## an O vacancy with added Cl near the interface of amorphous ZrO2 on amorphous Al2O3, 0.1 Å into the amorphous Al2O3 from interface 1
HISS results
remark: one site in one model; shallow levels aren't counted
thermodynamically stable charge state with EF at the valence band maximum of amorphous ZrO₂: 1 e
stable charge state with the Fermi level at the conduction band minimum of a-ZrO₂: -1 e

## near-interface oxygen vacancy in a-ZrO₂/a-SiO₂, 0.3 Å into the amorphous SiO2 from interface 2, at a site bonded to 1 Si + 2 Zr
TASK results
remark: one site in one model; shallow levels aren't counted; includes a wider rearrangement of the stack
thermodynamically stable charge state with EF at the valence band maximum of amorphous ZrO₂: 2 e
stable charge state with the Fermi level at the conduction band minimum of a-ZrO₂: 0.00 e